compound & space group & functional & Re(ε) at 633 nm & imaginary part of the dielectric function at 633 nm \\
\hline
Sr$_{2}$Pt$_{4}$In$_{3}$ & #64 & r²SCAN & -7.2 & 13 \\